Computed values

| compound | space group | theory | remark | result |
|---|---|---|---|---|
| NbS8TaV2 | C2/m, No. 12 | LDA | - | crystallographic density Dx 5.173 g/cm³; mean nearest-neighbor separation 2.324 Å; lattice parameter a 10.56 Å; unit-cell edge length b 6.387 Å; lattice parameter c 6.016 Å; ∠(a, c) of the conventional cell 90.37 deg |
| Al3O6Sc | Cm, No. 8 | optB86b-vdW | doubtful | electron effective mass m* 1.66 m0 |